Relaxed structures from a DFT study of the reaction GaCl(g) → GaCl* (adsorption of a growth species) on clean GaSb(110)

They can include metastable forms and reference structures, such as a clean host or a free molecule. Learned potentials proposed many of the starting structures, and made any amorphous part.

A slab (ClGa31H12Sb30), relaxed in r2SCAN+rVV10 with the first 24 atoms held:
74
Lattice="12.9505 0 0 0 12.2098 0 0 0 25" pbc="T T F"
H 2.158 3.586 6
H 6.475 3.586 6
H 10.792 3.586 6
H 2.158 9.691 6
H 6.475 9.691 6
H 10.792 9.691 6
H 0 0.906 6.123
H 4.317 0.906 6.123
H 8.634 0.906 6.123
H 0 7.011 6.123
H 4.317 7.011 6.123
H 8.634 7.011 6.123
Ga 0 0 7.404
Ga 4.317 0 7.404
Ga 8.634 0 7.404
Sb 2.158 4.579 7.404
Sb 6.475 4.579 7.404
Sb 10.792 4.579 7.404
Ga 0 6.105 7.404
Ga 4.317 6.105 7.404
Ga 8.634 6.105 7.404
Sb 2.158 10.684 7.404
Sb 6.475 10.684 7.404
Sb 10.792 10.684 7.404
Ga 2.156 2.965 9.51
Ga 6.483 2.975 9.524
Ga 10.788 2.977 9.524
Ga 2.157 9.07 9.505
Ga 6.482 9.073 9.516
Ga 10.788 9.079 9.521
Sb 8.636 1.445 9.578
Sb 12.943 1.45 9.573
Sb 4.323 1.453 9.569
Sb 8.638 7.544 9.58
Sb 4.32 7.55 9.572
Sb 12.947 7.55 9.574
Sb 2.149 4.458 11.699
Sb 6.489 4.469 11.725
Sb 10.799 4.455 11.733
Ga 4.317 5.969 11.668
Ga 8.647 6 11.712
Ga 12.945 5.999 11.69
Sb 2.155 10.626 11.659
Sb 6.489 10.587 11.704
Sb 10.778 10.584 11.72
Ga 4.341 12.124 11.697
Ga 8.632 12.15 11.736
Ga 12.925 12.124 11.706
Sb 4.338 1.493 13.829
Sb 0.007 7.511 13.833
Sb 4.314 7.534 13.781
Ga 2.15 9.063 13.786
Sb 0.01 1.451 13.868
Sb 8.63 1.509 13.894
Ga 2.167 3.011 13.942
Sb 8.636 7.553 13.861
Ga 6.469 9.082 13.908
Ga 10.815 9.067 13.92
Ga 10.807 3.038 14.019
Ga 6.468 3.084 14.023
Ga 12.869 11.635 15.529
Ga 4.46 11.698 15.478
Ga 8.671 11.669 15.515
Ga 8.621 5.589 15.598
Ga 0.041 5.746 15.802
Ga 4.194 5.788 15.759
Sb 2.236 10.44 16.119
Sb 2.14 4.208 16.266
Sb 10.802 4.333 16.346
Sb 6.525 10.343 16.277
Sb 10.775 10.304 16.308
Sb 6.399 4.409 16.354
Ga 2.851 7.799 17.021
Cl 0.525 7.362 17.596

A slab (ClGa31H12Sb30), relaxed in r2SCAN+rVV10 with the first 24 atoms held:
74
Lattice="12.9505 0 0 0 12.2098 0 0 0 25" pbc="T T F"
H 2.158 3.586 6
H 6.475 3.586 6
H 10.792 3.586 6
H 2.158 9.691 6
H 6.475 9.691 6
H 10.792 9.691 6
H 0 0.906 6.122
H 4.317 0.906 6.122
H 8.634 0.906 6.122
H 0 7.011 6.122
H 4.317 7.011 6.122
H 8.634 7.011 6.122
Ga 0 0 7.404
Ga 4.317 0 7.404
Ga 8.634 0 7.404
Sb 2.158 4.579 7.404
Sb 6.475 4.579 7.404
Sb 10.792 4.579 7.404
Ga 0 6.105 7.404
Ga 4.317 6.105 7.404
Ga 8.634 6.105 7.404
Sb 2.158 10.684 7.404
Sb 6.475 10.684 7.404
Sb 10.792 10.684 7.404
Ga 2.158 2.98 9.524
Ga 6.462 2.967 9.518
Ga 10.804 2.968 9.518
Ga 2.159 9.089 9.531
Ga 6.472 9.073 9.513
Ga 10.794 9.073 9.511
Sb 0.008 1.448 9.577
Sb 4.307 1.447 9.578
Sb 8.633 1.46 9.568
Sb 0.008 7.545 9.585
Sb 4.308 7.545 9.585
Sb 8.633 7.549 9.557
Ga 8.632 5.945 11.623
Sb 6.455 4.452 11.717
Sb 10.81 4.453 11.717
Ga 0.012 5.991 11.711
Ga 4.304 5.99 11.711
Sb 2.159 10.61 11.723
Sb 6.473 10.616 11.678
Sb 10.793 10.619 11.672
Ga 4.322 12.148 11.731
Ga 12.947 12.146 11.729
Ga 8.632 12.156 11.712
Sb 2.157 4.427 11.751
Sb 8.631 7.505 13.698
Sb 4.326 7.56 13.843
Sb 12.941 7.56 13.843
Ga 6.517 9.066 13.821
Ga 10.748 9.062 13.807
Sb 4.37 1.44 13.931
Sb 12.894 1.435 13.931
Sb 8.631 1.54 13.854
Ga 2.158 9.078 13.901
Ga 2.157 2.936 14.002
Ga 6.481 3.107 14.04
Ga 10.785 3.102 14.036
Ga 8.615 11.723 15.472
Ga 4.331 5.588 15.57
Ga 12.945 5.586 15.567
Ga 0.012 11.575 15.573
Ga 4.307 11.58 15.569
Ga 8.643 6.056 15.871
Sb 6.569 10.288 16.213
Sb 10.678 10.295 16.191
Sb 2.162 4.294 16.299
Sb 10.732 4.437 16.35
Sb 2.159 10.261 16.316
Sb 6.547 4.447 16.355
Ga 8.719 8.162 17.339
Cl 8.705 8.701 19.437

A slab (ClGa31H12Sb30), relaxed in r2SCAN+rVV10 with the first 24 atoms held:
74
Lattice="12.9505 0 0 0 12.2098 0 0 0 25" pbc="T T F"
H 2.158 3.586 6
H 6.475 3.586 6
H 10.792 3.586 6
H 2.158 9.691 6
H 6.475 9.691 6
H 10.792 9.691 6
H 0 0.906 6.123
H 4.317 0.906 6.123
H 8.634 0.906 6.123
H 0 7.011 6.123
H 4.317 7.011 6.123
H 8.634 7.011 6.123
Ga 0 0 7.404
Ga 4.317 0 7.404
Ga 8.634 0 7.404
Sb 2.158 4.579 7.404
Sb 6.475 4.579 7.404
Sb 10.792 4.579 7.404
Ga 0 6.105 7.404
Ga 4.317 6.105 7.404
Ga 8.634 6.105 7.404
Sb 2.158 10.684 7.404
Sb 6.475 10.684 7.404
Sb 10.792 10.684 7.404
Ga 2.162 2.966 9.512
Ga 6.481 2.98 9.528
Ga 10.782 2.975 9.526
Ga 2.161 9.071 9.506
Ga 6.48 9.081 9.524
Ga 10.783 9.073 9.518
Sb 8.631 1.443 9.581
Sb 4.327 1.451 9.573
Sb 12.944 1.455 9.567
Sb 4.322 7.549 9.576
Sb 8.629 7.542 9.582
Sb 12.947 7.551 9.571
Sb 2.168 4.456 11.699
Sb 6.469 4.457 11.739
Sb 10.778 4.468 11.728
Ga -0.001 5.968 11.664
Ga 4.321 5.999 11.694
Ga 8.622 6.003 11.717
Sb 2.163 10.629 11.657
Sb 6.492 10.585 11.722
Sb 10.781 10.584 11.707
Ga 4.346 12.127 11.706
Ga 8.64 12.149 11.743
Ga 12.925 12.128 11.695
Sb 12.926 1.494 13.83
Sb 0.005 7.527 13.78
Sb 4.309 7.513 13.836
Ga 2.162 9.061 13.777
Sb 4.307 1.448 13.872
Sb 8.638 1.508 13.902
Ga 2.15 3.011 13.944
Sb 8.634 7.553 13.864
Ga 6.452 9.067 13.919
Ga 10.805 9.079 13.908
Ga 6.459 3.038 14.024
Ga 10.8 3.089 14.029
Ga 4.404 11.63 15.532
Ga 8.601 11.666 15.521
Ga 12.799 11.698 15.478
Ga 8.656 5.591 15.61
Ga 0.126 5.812 15.788
Ga 4.273 5.751 15.808
Sb 2.077 10.443 16.11
Sb 2.176 4.213 16.266
Sb 6.467 4.344 16.347
Sb 6.497 10.299 16.311
Sb 10.744 10.335 16.283
Sb 10.879 4.41 16.368
Ga 1.453 7.824 17.008
Cl 3.767 7.367 17.599
